Calculated properties

## PbCO3 (R-3c)
DFT-HSE06 results
electronic permittivity: 3.46
lowest optical vibration at Γ: -54 cm⁻¹
highest vibration at Γ, with the longitudinal shift: 1534 cm⁻¹

## orthorhombic BiO6RbTi2 (Amm2)
DFT-r2SCAN results
electronic permittivity: 4.83
lowest optical vibration at Γ: 72 cm⁻¹
highest vibration at Γ, with the longitudinal shift: 898 cm⁻¹

## ScTeCl (Cmcm)
DFT-r2SCAN results
electronic permittivity: 7.23

## rhombohedral B2O5Si (R32)
DFT-r2SCAN results
electronic permittivity: 2.05

## orthorhombic potassium aurate (Pmmm)
DFT-r2SCAN results
electronic permittivity: 4.25

## tetragonal O4SnTi (I-4m2)
DFT-r2SCAN results
electronic permittivity: 4.84
lowest optical vibration at Γ: 100 cm⁻¹
highest vibration at Γ, with the longitudinal shift: 823 cm⁻¹

## cubic NdS2Tl (Fd-3m)
DFT-r2SCAN results
electronic permittivity: 6.72
lowest optical vibration at Γ: 36 cm⁻¹
highest vibration at Γ, with the longitudinal shift: 271 cm⁻¹
width of negative permittivity between 30 and 330 cm⁻¹: 114 cm⁻¹
lowest polar vibration: 36 cm⁻¹

## trigonal C6N6OsPb2 (P-3)
DFT-r2SCAN results
electronic permittivity: 4.09

## hexagonal Cl2LiY (P6_3/mmc)
DFT-r2SCAN results
electronic permittivity: 11.50

## orthorhombic gallium oxide (Cmc2_1)
DFT-r2SCAN results
electronic permittivity: 3.92
lowest optical vibration at Γ: -103 cm⁻¹
highest vibration at Γ, with the longitudinal shift: 791 cm⁻¹
observed: Ga2O3 (β, C2/m): electronic permittivity 3.57

## tetragonal FrLaO2 (P4/nmm)
DFT-HSE06 results
electronic permittivity: 3.36
lowest optical vibration: 39 cm⁻¹
top vibration frequency: 608 cm⁻¹

## monoclinic Br6KV (C2/c)
DFT-r2SCAN results
electronic permittivity: 10.69

## elpasolite cesium sodium scandium chloride
DFT-r2SCAN results
electronic permittivity: 2.85

## monoclinic Cs2O12Sr2W3 (C2)
DFT-r2SCAN results
electronic permittivity: 2.74
lowest optical vibration at Γ: 38 cm⁻¹
highest vibration at Γ, with the longitudinal shift: 949 cm⁻¹

## orthorhombic lutetium molybdate
DFT-r2SCAN results
electronic permittivity: 2.91
lowest optical vibration at Γ: 29 cm⁻¹
highest vibration at Γ, with the longitudinal shift: 996 cm⁻¹

## tetragonal K2LiO4V (I-4)
DFT-r2SCAN results
electronic permittivity: 2.82
lowest optical vibration: 86 cm⁻¹
highest vibration at Γ, with the longitudinal shift: 898 cm⁻¹
polar coupling factor 1/ε∞ − 1/ε0: 0.242

## NaBaLuF6 (I-4)
DFT-r2SCAN results
electronic permittivity: 2.04
lowest optical vibration at Γ: -49 cm⁻¹
highest vibration at Γ, with the longitudinal shift: 499 cm⁻¹

## rhombohedral CaN2Zr (R-3m)
DFT-r2SCAN results
electronic permittivity: 8.59
lowest optical vibration: 133 cm⁻¹
highest vibration at Γ, with the longitudinal shift: 615 cm⁻¹
largest principal refractive index: 3.03
largest principal Born charge of Zr: 6.43 e

## orthorhombic Ba2CsLaO4 (Cmmm)
DFT-r2SCAN results
electronic permittivity: 3.87
lowest optical vibration: 43 cm⁻¹
top vibration frequency: 442 cm⁻¹

## orthorhombic GeO4Ti (P2_12_12)
DFT-PBEsol results
electronic permittivity: 6.20
lowest optical vibration at Γ: 161 cm⁻¹
highest vibration at Γ, with the longitudinal shift: 793 cm⁻¹
mean frequency of the polar vibrations: 257 cm⁻¹

## monoclinic sodium orthotantalate (P2/c)
DFT-r2SCAN results
electronic permittivity: 3.15
lowest optical vibration at Γ: 80 cm⁻¹
highest vibration at Γ, with the longitudinal shift: 767 cm⁻¹

## triclinic B2HgS4 (P-1)
DFT-r2SCAN results
electronic permittivity: 4.66

## Nd2Ti2O7 (P21)
DFT-r2SCAN results
electronic permittivity: 5.08
lowest optical vibration at Γ: 60 cm⁻¹
highest vibration at Γ, with the longitudinal shift: 846 cm⁻¹
mean frequency of the polar vibrations: 141 cm⁻¹

## elpasolite K2NaScF6 (Fm-3m)
DFT-r2SCAN results
electronic permittivity: 2.05

## orthorhombic AuBiRb2 (Cmcm)
DFT-r2SCAN results
electronic permittivity: 7.38

## cubic As4Na7Ta (P-43m)
DFT-r2SCAN results
electronic permittivity: 5.69

## AgCa2YS4 (Cmmm)
DFT-r2SCAN results
electronic permittivity: 5.58
lowest optical vibration: 16 cm⁻¹
highest vibration at Γ, with the longitudinal shift: 336 cm⁻¹
frequency of Ag with the other atoms held: 35 cm⁻¹

## CsBe4(BO3)3 (Pnma)
DFT-r2SCAN results
electronic permittivity: 2.60
lowest optical vibration: 54 cm⁻¹
highest vibration at Γ, with the longitudinal shift: 1499 cm⁻¹
polar coupling factor 1/ε∞ − 1/ε0: 0.203

## orthorhombic HgNaO4P (Cmcm)
DFT-r2SCAN results
electronic permittivity: 3.36
lowest optical vibration at Γ: 40 cm⁻¹
highest vibration at Γ, with the longitudinal shift: 1120 cm⁻¹
lowest polar vibration: 80 cm⁻¹
static birefringence: 0.56

## monoclinic Cl2O11Te6 (P2_1)
DFT-r2SCAN results
electronic permittivity: 4.44
lowest optical vibration at Γ: 28 cm⁻¹
highest vibration at Γ, with the longitudinal shift: 816 cm⁻¹
least principal static permittivity: 12.20

## orthorhombic sodium magnesium phosphate (Pnma)
DFT-r2SCAN results
electronic permittivity: 2.48

## orthorhombic B2KNbO6 (Pmn2_1)
DFT-r2SCAN results
electronic permittivity: 3.14
lowest optical vibration: 12 cm⁻¹
highest vibration at Γ, with the longitudinal shift: 1528 cm⁻¹
polar coupling factor 1/ε∞ − 1/ε0: 0.224